Tetrakis(dimethylamido)molybdenum adsorbed on a full inhibitor layer of acetic acid (bound by AcOH → C2H3O* + O* + ½ H2; 3.9 per nm²), less one molecule per cell, on bare Mo(110) (1.54 nm² cell) was studied in r2SCAN+rVV10 (remark: the adsorbed precursor is ionized, so this holds only at about one per cell), where its shortest distance from the molecule's H to the surface's Mo equals 3.10 Å, its height of the precursor's Mo above the undisturbed layer's top heavy atom equals 2.3 Å and its net Bader charge of the adsorbed molecule equals 0.52 e.